A (110) thin film of TiSnS$_4$ (thickness: approx. 8 Å, indexing: ordered cell) was studied in DFT (PBE), where its calculated minimum direct energy gap equals 0.616 eV.